First-principles data

2H-tungsten telluride, substitutional arsenic on the tellurium site (As_{Te}), sublattice concentration 1/16 by rev-vdW-DF2 => substitution energy 0.59 eV